DFT results

Compound; Space group; System; Theory; Mean atomic volume [A^3/atom]
Ga5Sb2AsSe3; Pmm2; -; DFT (r2SCAN); 26.9
SrAg4Zn; P-6m2; +2% biaxial strain in the (0001) plane; hybrid DFT (HSE06); 22.3
Al4Se4TeS; Pmm2; (100) in-plane biaxial strain of -1.5%; CHGNet 0.3.0 (machine-learned potential); 27.6
VRu5ZrN7; R3m; -; MACE-MPA-0 (machine-learned potential); 10.9
HfZr3Sb2P2; P3m1; -1% biaxial strain in the (10-10) plane; PET-OMAD-S (machine-learned potential); 20.3
Co3Pd2; R-3m; ferromagnetically ordered; DFT-PBEsol; 12.3
Ba2Cu6In; P-3m1; -; hybrid DFT (HSE06); 21.2
Ni7Li3; C2/m; -; BEEF-vdW; 11.2